First-principles data

amorphous indium-gallium oxide (3:1 In:Ga), O atom (bonded to 3 In and 1 Ga at 1.96 to 2.33 Å), defect-free, melt-quenched sample 2
functional: r2SCAN with semicore states
remark: such values missed their lab check; a learned potential made the glass
C_Q (e²qQ/h) of ¹⁷O: 2.74 MHz

a-InGaZnO4 (cooling rate 270 K/ps), O atom (bonded to 2 In and 2 Zn; 3.45 Å from the defect) at an O vacancy (charge 0; the missing O was bonded to 1 In, 1 Ga and 2 Zn; nearest metals Zn at 1.8 Å, Ga at 1.9 Å, In at 2.0 Å, Zn at 2.5 Å and Zn at 3.7 Å)
functional: r2SCAN
remark: such values missed their lab check; a learned potential made the glass; the sign means little, as η is near 1
C_Q (e²qQ/h) of ¹⁷O: 3.32 MHz
EFG asymmetry parameter η: 0.99